DFT results

boron nitride (F-43m, #216)
functional: r2SCAN
harmonic average of the effective mass of holes over crystal directions: 0.502 m_0

Al (Fm-3m), +1% biaxial strain in the (110) plane
functional: PET-OMAD-S (machine-learned potential)
total energy per atom referenced to zero strain: 1.442 meV/atom
mean in-plane stress σ∥ (positive = tensile): 1.407 GPa

TiNiSi (F-43m)
functional: PBEsol
effective mass of electrons: 0.85 m_0

Al2PAs (P-4m2)
functional: PET-OMAD-S (machine-learned potential)
remark: without LO-TO splitting
highest Γ-point phonon frequency: 437 cm^-1